{"compound": "In0.246Ga0.754P", "space_group": "No. 216", "system": "randomly mixed alloy", "method": "r2SCAN+rVV10", "formation enthalpy [eV per atom]": -0.46}
{"compound": "SnVO(PO4)", "space_group": "No. 2", "system": "(001) slab, a half layer of SnO termination above SnO, from the bulk band edges", "method": "r2SCAN+U", "E_vac − E_CBM [eV]": 3.47}
{"compound": "trirutile-type magnesium bismuthate", "system": "H at an interstitial site (H_i), in equilibrium with the phases into which the crystal would decompose", "method": "r2SCAN with HSE06 band edges", "remark": "Its formation energy is below zero at every Fermi level, so either the crystal takes up this defect in bulk, or a competing phase that would limit it isn't listed", "formation energy with the Fermi level at midgap [eV]": -0.81}
{"compound": "Y5Bi4Se(100) surface", "space_group": "No. 87", "system": "YBi termination above Bi", "method": "r2SCAN+rVV10", "work function [eV]": 3.77}
{"compound": "Ca2Fe9O13", "space_group": "No. 12", "method": "r²SCAN", "V/N [A^3/atom]": 10.4}
{"compound": "RhBO3", "space_group": "No. 167", "method": "r²SCAN", "NN B–O separation [angstrom]": 1.37, "NN Rh–O separation [angstrom]": 2.04}
{"compound": "La2YB10O19(110) surface", "space_group": "No. 5", "system": "O termination above LaYBO2", "method": "r²SCAN", "work function [eV]": 2.23}
{"compound": "Zn3GaAlSe6", "space_group": "No. 146", "system": "Mg at the Al position (Mg_Al), in the growth that favours it most", "method": "r2SCAN with HSE06 band edges", "remark": "further charges may be stable", "formation energy with the Fermi level at midgap [eV]": 0.03}
{"compound": "CaPtAl", "space_group": "Pnma", "system": "neutral Ca vacancy, Ca-rich", "method": "r²SCAN", "E_f (unrelaxed) [eV]": 2.88, "ΔM_tot [μB]": 0.0}
{"compound": "Gd0.333Y2.667GaO6", "space_group": "No. 36", "system": "randomly mixed alloy", "method": "r²SCAN", "mean abs. μ_spin in Gd spheres [μB]": 6.84}
{"compound": "Fe7Al12(10-1) surface", "space_group": "No. 2", "system": "Al termination above Al, FeAl2, Al, Fe5Al2, Al, FeAl2, Al, Al, Al and FeAl3", "method": "r²SCAN", "work function [eV]": 4.10}
{"compound": "Zn3SeS2", "space_group": "Cc", "system": "interstitial H", "method": "r2SCAN with HSE06 band edges", "(+1/-1) transition level above the valence band [eV]": 1.87, "(+1/-1) transition level below the conduction band [eV]": 1.11}
{"compound": "Ge0.933Ru0.067Te", "space_group": "R3m", "system": "random alloy", "method": "r2SCAN+rVV10", "V/N [A^3/atom]": 26.3}
{"compound": "CaB2C2", "space_group": "No. 140", "system": "P at the C position (P_C), in the growth that favours it most", "method": "r2SCAN with HSE06 band edges", "formation energy with the Fermi level at midgap [eV]": 2.10}
{"compound": "sinoite (disilicon dinitride oxide)", "system": "P at the Si position (P_Si)", "method": "r²SCAN", "remark": "some electrons of P_Si(-3) may be the host's own", "(-1/-3) transition level above the valence band [eV]": 5.29}
{"compound": "YbRh", "space_group": "Pm-3m", "system": "(100) surface, ending in half a plane of Rh over Yb", "method": "r²SCAN", "work function [eV]": 3.81}
{"compound": "Ta2Co", "space_group": "I4/mcm", "system": "(110) surface, ending in 2 Ta over Ta and, on the other side, ending in Ta over 2 Co", "method": "r²SCAN", "γ_avg [J/m2]": 3.01, "mean direction-averaged surface stress (tensile positive) [N/m]": 2.8}
{"compound": "zirconium molybdate", "space_group": "No. 12", "system": "antisite Zr on the Mo sublattice (Zr_Mo)", "method": "HSE", "remark": "further charges may be stable", "(+4/+2) transition level above the valence band [eV]": 1.54, "(+4/+2) transition level below the conduction band [eV]": 2.89, "(+2/+1) double donor level above the valence band [eV]": 1.91, "(+2/+1) double donor level below the conduction band [eV]": 2.52, "(+1/-2) transition level above the valence band [eV]": 1.98, "(+1/-2) transition level below the conduction band [eV]": 2.45}
{"compound": "CuC2NH2Br", "space_group": "P-1", "system": "(1-10) surface, ending in H over H", "method": "r2SCAN+rVV10", "half the trace of the surface stress tensor (tensile positive) [N/m]": -0.4}
{"compound": "BaAl4O7", "space_group": "Pmn21", "system": "interstitial Ba", "method": "r2SCAN with HSE06 band edges", "remark": "further charges may be stable", "number of unpaired electrons (q = +2)": 0.00, "number of unpaired electrons (q = +1)": 1}
{"compound": "scheelite-type SrZnF4", "system": "native F interstitial (F_i), in the growth that favours it most", "method": "r2SCAN with HSE06 band edges", "remark": "further charges may be stable", "formation energy (charge +1, Fermi level at VBM) [eV]": 0.93, "formation energy (charge 0, Fermi level at VBM) [eV]": 0.34, "formation energy (charge -1, Fermi level at VBM) [eV]": 3.18}
{"compound": "C3H5LiO4", "space_group": "P21/c", "system": "(010) surface, ending in H over O, from the bulk band edges", "method": "r2SCAN+rVV10", "E_vac − E_CBM [eV]": 1.10}
{"compound": "β-BaCu4S3", "system": "Ba vacancy (V_Ba), in the growth that favours it most", "method": "r2SCAN with HSE06 band edges", "remark": "The perfect crystal gains by a distortion that a defect or a carrier set off in another calculation, so it is probably unstable at 0 K, and these numbers are for the undistorted form", "formation energy (charge 0, Fermi level at VBM) [eV]": 1.18, "formation energy (charge -1, Fermi level at VBM) [eV]": 1.19, "formation energy (charge -2, Fermi level at VBM) [eV]": 1.25}
{"compound": "MnCoGe", "space_group": "No. 62", "system": "dilute As dopant", "method": "r²SCAN", "remark": "it replaces Ge; with a chemical potential of 0.0 eV for the replaced atom", "enthalpy of dissolution of the solute from its elemental form [eV]": -0.25}